We ran HSE06 on r²SCAN geometries on a Zn atom (bonded to 4 O at 1.93 to 2.00 Å) in amorphous InGaZnO4 (cooled at 3 K/ps) (defect-free, quenched sample 4) (remark: such values missed their lab check; a learned potential made the glass) and found that its quadrupole coupling C_Q of ⁶⁷Zn is -21.6 MHz.